Simulation summary

DFT-HSE06 run on F-decorated O vacancy near the interface of amorphous HfO₂ on amorphous SiO₂, 5.5 Å into the a-HfO₂ from interface 1 (remark: one site in one model; not checked against measurements) finished: binding energy E_b referenced to an isolated F atom, positive for a bound state, with the defect charge unchanged at +1 = 6.79 eV, E_b(F) at E_F = E_C of a-HfO₂ (vs. free F atom, E_b > 0 means bound) = 5.59 eV
DFT-r2SCAN run on As vacancy with extra F near the In-terminated InAs(001)/Al₂O₃ interface, interface 1 (cation-terminated upper (001) face of InAs under Al₂O₃), 2.0 Å into InAs (remark: one site in one model; includes a wider rearrangement of the stack; the defect moves or rebonds away from this site; its depth differs with its charge; not checked against measurements) finished: binding energy E_b referenced to an isolated F atom, positive for a bound state, with the defect charge unchanged at +2 = 4.57 eV
HISS run on an O vacancy with added F near the interface of amorphous HfO2 on amorphous Al2O3, 5.5 Å into the amorphous HfO2 from interface 1 (remark: one site in one model; a lower structure may be missing; includes a wider rearrangement of the stack; not checked against measurements) finished: energy required to remove the F atom to a free atom, with the Fermi level at the VBM of amorphous HfO₂ = 2.00 eV, F binding energy with E_F at midgap of a-HfO₂ (free-atom reference, positive = bound) = 5.18 eV
HISS run on a Si dangling bond (backed by two C and one N) with added F near the interface of nitrided SiO2 on 4H-SiC(11-20), 0.7 Å into the 4H-SiC from interface 2 (remark: one site in one model; the site was built around H, so may be tight; a lower structure may be missing; not checked against measurements) finished: binding energy E_b referenced to an isolated F atom, positive for a bound state, with the defect charge unchanged at 0 = 6.62 eV, binding energy with respect to free atomic fluorine (positive when bound) for E_F at the valence band edge of 4H-SiC = 4.96 eV, energy gain on capture of a neutral F atom from vacuum (Fermi level at the centre of the 4H-SiC gap, positive if exothermic) = 6.62 eV, energy cost of removing the bound F as a free atom with E_F at the conduction band edge of 4H-SiC = 6.17 eV
HISS run on N_O-F complex near the a-Al₂O₃/a-InGaZnO₄ interface, 0.2 Å into the a-InGaZnO₄ from interface 1 (remark: one site in one model; its depth differs with its charge; not checked against measurements) finished: binding energy E_b referenced to an isolated F atom, positive for a bound state, with the defect charge unchanged at +1 = 4.05 eV, binding energy E_b referenced to an isolated F atom, positive for a bound state, with the defect charge unchanged at 0 = 3.89 eV, binding energy E_b referenced to an isolated F atom, positive for a bound state, with the defect charge unchanged at -1 = 4.09 eV, E_b(F) at E_F = E_C of a-InGaZnO₄ (vs. free F atom, E_b > 0 means bound) = 4.60 eV
HISS run on F-decorated O vacancy near the interface of amorphous ZrO₂ on amorphous Al₂O₃, 0.1 Å into the a-Al₂O₃ from interface 1 (remark: one site in one model; the defect moves or rebonds away from this site; a lower structure may be missing; includes a wider rearrangement of the stack; not checked against measurements) finished: binding energy E_b referenced to an isolated F atom, positive for a bound state, with the defect charge unchanged at +2 = 1.39 eV, energy required to remove the F atom to a free atom, with the Fermi level at the VBM of amorphous ZrO₂ = 2.77 eV, F binding energy with E_F at midgap of a-ZrO₂ (free-atom reference, positive = bound) = 3.57 eV
HISS run on near-interface V_O–F complex for Al-doped HfO₂/SiO₂ on Si(001), 0.5 Å into the amorphous SiO2 from interface 2, the first interface of SiO2 with HfO2 (remark: one site in one model; includes a wider rearrangement of the stack; not checked against measurements) finished: binding energy E_b referenced to an isolated F atom, positive for a bound state, with the defect charge unchanged at +1 = 7.08 eV, binding energy E_b with respect to a free F atom (E_F at the Si VBM, E_b > 0 if bound) = 5.84 eV
DFT-r2SCAN run on •N≡Ga2Al dangling bond with an added F, near the interface of Si₃N₄ on polar-face Al₀.₂₅Ga₀.₇₅N, 1.1 Å into the Al₀.₂₅Ga₀.₇₅N from its (0001̄) nitrogen-face interface with Si₃N₄ (interface 2) (remark: one site in one model; the site was built around H, so may be tight; a lower structure may be missing; a nearby site is lower; a lower state of another sort isn't counted; not checked against measurements) finished: binding energy E_b referenced to an isolated F atom, positive for a bound state, with the defect charge unchanged at 0 = 2.64 eV, binding energy relative to an isolated F atom (positive if bound) with the Fermi level at the valence band maximum of Al₀.₂₅Ga₀.₇₅N = 2.64 eV
HISS run on near-interface V_O–F defect in an a-HfO₂/ML WS₂ stack, 1.1 Å into the a-HfO₂ from interface 1 (remark: one site in one model; not checked against measurements) finished: binding energy E_b referenced to an isolated F atom, positive for a bound state, with the defect charge unchanged at +1 = 7.18 eV
HISS run on O dangling bond (backed by one Si) with added F near the interface of SiO2 on Si0.75Ge0.25(001) strained to Si, 5.4 Å into the a-SiO₂ from interface 1 (remark: one site in one model; the site was built around H, so may be tight; a lower structure may be missing; the passivant doesn't stay bonded at the defect; the defect moves or rebonds away from this site; not checked against measurements) finished: binding energy E_b referenced to an isolated F atom, positive for a bound state, with the defect charge unchanged at -1 = 2.36 eV, binding energy relative to an isolated F atom (positive if bound) with the Fermi level at the valence band maximum of Si₀.₇₅Ge₀.₂₅ = 2.36 eV, energy cost of removing the bound F as a free atom with E_F at mid-gap of Si₀.₇₅Ge₀.₂₅ = 2.36 eV, binding energy relative to an isolated F atom with the Fermi level at the conduction band minimum of Si₀.₇₅Ge₀.₂₅ (positive = bound) = 2.36 eV
HISS run on Si dangling bond with three N back-bonds plus an added F atom near the interface between Si₃N₄ and the polar faces of GaN, amorphous Si₃N₄ on GaN(0001̄) (N face), interface no. 2, 5.1 Å from the interface into the Si₃N₄ (remark: one site in one model; the site was built around H, so may be tight; a lower structure may be missing; not checked against measurements) finished: binding energy E_b referenced to an isolated F atom, positive for a bound state, with the defect charge unchanged at 0 = 6.68 eV, binding energy relative to an isolated F atom (positive if bound) with the Fermi level at the valence band maximum of GaN = 4.75 eV, energy cost of removing the bound F as a free atom with E_F at mid-gap of GaN = 6.68 eV, binding energy relative to an isolated F atom with the Fermi level at the conduction band minimum of GaN (positive = bound) = 6.10 eV
DFT-HSE06 run on regular Si-Si bond + F, near the SiO₂/Si₀.₅Ge₀.₅(001) interface (Si₀.₅Ge₀.₅ strained to Si), 1.6 angstroms inside the Si₀.₅Ge₀.₅ from interface 1 (remark: one site in one model; the passivant doesn't stay bonded at the defect; its depth differs with its charge; not checked against measurements) finished: binding energy E_b referenced to an isolated F atom, positive for a bound state, with the defect charge unchanged at 0 = 3.50 eV
DFT-r2SCAN run on a Ge dangling bond (backed by three Ge) with added F near the interface of SiO2 on Ge(001), 1.0 Å into the Ge from interface 2 (remark: one site in one model; the site was built around H, so may be tight; a lower structure may be missing; not checked against measurements) finished: binding energy E_b referenced to an isolated F atom, positive for a bound state, with the defect charge unchanged at 0 = 4.51 eV, binding energy E_b with respect to a free F atom (E_F at the Ge VBM, E_b > 0 if bound) = 4.25 eV, binding energy referenced to a single F atom in vacuum (Fermi level midway between the Ge VBM and CBM, positive for exothermic binding) = 4.12 eV, binding energy relative to an isolated F atom with the Fermi level at the Ge conduction band minimum (positive = bound) = 3.99 eV
DFT-HSE06 run on N_O-F complex near the a-SiO₂/a-InGaZnO₄ interface, 3.0 Å into the a-InGaZnO₄ from interface 1 (remark: one site in one model; includes a wider rearrangement of the stack; its depth differs with its charge; not checked against measurements) finished: binding energy E_b referenced to an isolated F atom, positive for a bound state, with the defect charge unchanged at +1 = 3.19 eV
DFT-r2SCAN run on an O vacancy with added F near the interface of amorphous HfO2 on amorphous InGaZn4O7, 0.2 Å into the amorphous HfO2 from interface 1 (remark: one site in one model; the defect moves or rebonds away from this site; a lower structure may be missing; its depth differs with its charge; not checked against measurements) finished: energy required to remove the F atom to a free atom, with the Fermi level at the VBM of amorphous InGaZn₄O₇ = 2.74 eV, F binding energy with E_F at midgap of a-InGaZn₄O₇ (free-atom reference, positive = bound) = 3.40 eV, E_b(F) at E_F = E_C of a-InGaZn₄O₇ (vs. free F atom, E_b > 0 means bound) = 4.06 eV
DFT-r2SCAN run on As dangling bond (backed by two Ga and one As) with added F near the interface of Al2O3 on As-terminated GaAs(001), 1.2 Å from interface 2 on the GaAs side, bottom As-terminated GaAs(001) surface in contact with Al₂O₃ (remark: one site in one model; the site was built around H, so may be tight; a lower structure may be missing; the passivant doesn't stay bonded at the defect; the defect moves or rebonds away from this site; its depth differs with its charge; not checked against measurements) finished: energy cost of removing the bound F as a free atom with E_F at mid-gap of GaAs = 4.54 eV, binding energy relative to an isolated F atom with the Fermi level at the conduction band minimum of GaAs (positive = bound) = 4.97 eV
DFT-HSE06 run on triply Ge-backbonded Ge dangling-bond defect with additional F close to where GeO₂ meets the (001) face of germanium, depth in Ge = 1.5 Å, relative to interface 2 (remark: one site in one model; the site was built around H, so may be tight; a lower structure may be missing; not checked against measurements) finished: binding energy E_b referenced to an isolated F atom, positive for a bound state, with the defect charge unchanged at 0 = 4.55 eV, binding energy E_b with respect to a free F atom (E_F at the Ge VBM, E_b > 0 if bound) = 4.55 eV, binding energy referenced to a single F atom in vacuum (Fermi level midway between the Ge VBM and CBM, positive for exothermic binding) = 4.24 eV, binding energy relative to an isolated F atom with the Fermi level at the Ge conduction band minimum (positive = bound) = 3.90 eV
r²SCAN+rVV10 run on near-interface V_S–F defect in an a-Al₂O₃/ML MoS₂ stack, interface 1, 1.5 Å deep in the monolayer MoS₂ (remark: one site in one model; not checked against measurements) finished: binding energy E_b referenced to an isolated F atom, positive for a bound state, with the defect charge unchanged at 0 = 4.49 eV, F binding energy vs. the free atom, positive when bound, E_F at the 1L-MoS₂ VBM = 5.60 eV, binding energy relative to a free F atom, positive if bound, Fermi level at the gap center of 1L MoS₂ = 4.74 eV